DFT results

Within BEEF-vdW, Ti<sub>8</sub>In<sub>2</sub>N<sub>4</sub>SeS (Imm2) (remark: doubtful: it includes the strain energy of another functional's geometry) is found to have a mixing energy relative to Ti<sub>4</sub>InN<sub>2</sub>S and Ti<sub>4</sub>InN<sub>2</sub>Se in the P-6m2 structure of 5.978 meV/atom.